{"formula": "•N≡Ga3 dangling bond with an added H, near the interface of Si3N4 on GaN(1-100)", "case": "1.1 Å into the GaN from interface 2", "xc": "r2SCAN meta-GGA", "remark": "one site in one model; a lower structure may be missing; not checked against measurements", "binding energy of H relative to a free H atom (positive if bound), charge state 0 before and after binding [eV]": 4.60, "energy cost of removing the bound H as a free atom with the Fermi energy at the valence band edge Ev of GaN [eV]": 4.60, "Eb vs. free H atom (EF = Ev + Eg/2 in GaN, > 0 if bound) [eV]": 4.47, "E_bind(H) (isolated-atom reference, exothermic positive, EF = E_CBM of GaN) [eV]": 3.29}
{"formula": "stack of two identically oriented BN monolayers gliding from the Ab Bc to the Ab Ca arrangement", "case": "at +4% biaxial strain, sites lettered from the bottom, anions in capitals", "xc": "optB86b-vdW", "remark": "not checked against measurements", "maximum shear stress along the interlayer sliding path [MPa]": 297}
{"formula": "gas-phase ligand substitution of MoBr4 with SiH3N(CH3)2, giving Mo(N(CH3)2)Br3 and releasing SiH3Br", "xc": "PBE0-D3(BJ)//ωB97X-D3(BJ)", "remark": "not checked against measurements; a lower saddle may exist", "transition-state enthalpy relative to the separated reactants at 298 K for the triplet pathway [kJ/mol]": -4.2}
{"formula": "titanium trialuminide", "sg": "I4/mmm, no. 139", "case": "D022 structure, in shear on (001) along [110], other stresses relaxed", "xc": "r2SCAN meta-GGA", "remark": "past the first instability in r2SCAN", "true shear stress at a shear strain of 21% [GPa]": 16.6, "true shear stress at a shear strain of 22.8% [GPa]": 16.9, "true shear stress at a shear strain of 24.5% [GPa]": 16.7, "true shear stress at a shear strain of 28% [GPa]": 15.6}
{"formula": "am-Ga2O3", "case": "O atom (bonded to 3 Ga; 2.45 Å from the defect) (the lower in shift of 2 such) at an O vacancy holding one H (charge -1; as H on metal; the missing O was bonded to 3 Ga; nearest metals Ga at 1.7 Å, Ga at 1.9 Å, Ga at 2.1 Å, Ga at 3.1 Å and Ga at 3.3 Å)", "xc": "r2SCAN meta-GGA", "remark": "not checked against measurements; a learned potential made the glass; metals trap two of the electrons; includes a lasting rearrangement of the glass; without the cell's charged background, about 0.2 eV higher per unit of positive charge; with the core hole its sign may differ", "O 1s XPS binding energy shift (initial-state approximation) referenced to the mean of all O sites in the defect-free film [eV]": 0.18, "ΔEB(O 1s, initial state) with respect to the same site in the defect-free cell [eV]": 0.04}
{"formula": "a-SiO2 surface at a coverage of 4.1 OH/nm²", "case": "band of the scissor of CH2 bonded to two C (2 modes per cell) at the reacting site after the step O-H* + SiMe3(NC4H8) → O-SiMe2(NC4H8)* + CH4, 1.5 nm² cell", "xc": "r²SCAN+rVV10", "remark": "such values missed their lab check in r2SCAN+rVV10; one small patch, and a learned potential made the glass; the product may have lower forms", "intensity-weighted ⟨ν̃_harm⟩ [cm-1]": 1480, "harmonic vibrational frequency upon H-to-D isotopic substitution [cm-1]": 1082}
{"formula": "a 3-atom Re cluster on Cu(111)", "case": "lowest flat-lying form", "xc": "r²SCAN+rVV10", "shortest intracluster Re–Re distance [Å]": 2.34, "nearest-neighbour distance to surface Cu [Å]": 2.45, "Q_Bader of the cluster [e]": 0.18, "net Hirshfeld spin moment of the cluster [μB]": 3.0, "metal–support adhesion energy of the whole cluster, with the free cluster held in its adsorbed shape (positive if bound) [eV]": 8.40}
{"formula": "In atom migration along the coincidence-matched Cu(111)/TiN(111) heterointerface with Ti-terminated TiN", "case": "matched at 4:3 surface cells, rotated by 30°, TiN strained by -2.4% and -2.4%", "xc": "RPBE", "remark": "the same calculation in r2SCAN missed its lab check; an idealized interface", "energy of substitutional In above the most favourable In configuration there [eV]": 0.00, "energy of the In_Cu–V_Cu pair relative to the most stable In state there [eV]": 0.48}
{"formula": "clean Si(100) p(2×2) with buckled dimers", "case": "reaction Zr(NEtMe)4 → Zr(NEtMe)3* + NEtMe* (dissociative adsorption), 1.18 nm² cell", "xc": "rev-vdW-DF2//r²SCAN+rVV10", "remark": "r2SCAN+rVV10 missed its lab check on barriers; a higher saddle may lie on the way; crowded by its periodic images; the saddle covers only a later part of the step; the saddle covers only part of the step", "activation barrier for the reverse reaction [eV]": 0.18}
{"formula": "entrance-channel complex of the gas-phase oxygen transfer CoCl2 + N2O → CoOCl2 + N2", "case": "quartet", "xc": "PBE0-D3(BJ)//ωB97X-D3(BJ)", "remark": "not checked against measurements", "H(298 K) − ΣH(free reactants, 298 K) [kJ/mol]": -24.5}
{"formula": "Be at the Σ9 (114)[1-10] symmetric tilt grain boundary in bcc Mo", "case": "one solute atom per 0.84 nm²", "xc": "DFT (PBEsol)", "remark": "only its sign in r2SCAN was checked against measurements", "solute-induced change in the work of separation per solute atom in the Rice-Wang model, solute staying where cleavage leaves it (negative = embrittling) [eV]": -0.24}
{"formula": "diffusion of As along the Σ11 (113)[1-10] symmetric tilt GB in fcc Ir", "xc": "r2SCAN meta-GGA", "remark": "this method missed its lab check; may depend on the cell's width", "migration energy of the As–vacancy pair on Ir sites along [33-2] [eV]": 2.50}